Simulation summary

Task: estimate the DFT (r2SCAN) result for La4PdO7 (space group C2/m) (remark: has imaginary modes).
Answer: most imaginary phonon frequency -165 cm-1, highest phonon frequency 676 cm-1 and highest longitudinal phonon frequency at gamma 644 cm-1

Task: estimate the DFT (r2SCAN) result for BaAl4Sb2O12 (space group I4/m).
Answer: strongest Raman line 763 cm-1, strongest Raman line percent of area 26, strongest Raman line efficiency 67 ×10⁻⁹ per cm per sr, total Raman efficiency 260 ×10⁻⁹ per cm per sr and mean electronic permittivity 3.33